monoclinic HfO2(010) between TiN(001) electrodes, O atom (bonded to 2 Hf at 1.97 to 2.10 Å and 1 Ti at 2.08 Å; 3.0 Å from the defect's centre; 2.0 Å into the monoclinic HfO2(010) from the electrode's outer plane) at interstitial F (2.0 Å into the monoclinic HfO2(010) from the electrode's outer plane) in a stack by PBEsol ΔSCF on r2SCAN geometries (remark: atoms' shifts narrowly missed their lab check; one small model of the interface; the stack has a lower, rebuilt form; includes a wider rearrangement of the stack; atoms move off their sites; the shift's zero is unsure by a few tenths of an eV) -> O 1s core-level shift relative to the mean binding energy 3 to 5.5 Å from the metal in defect-free monoclinic HfO2(010) -0.51 eV, O 1s ΔBE, initial-state part (ref. mean line 3–5.5 Å from the metal in defect-free m-HfO2(010)) -0.24 eV, final-state binding-energy shift ΔE_final of O 1s w.r.t. the site average in pristine m-HfO2(010) at a distance of 3 to 5.5 Å from the metal -0.27 eV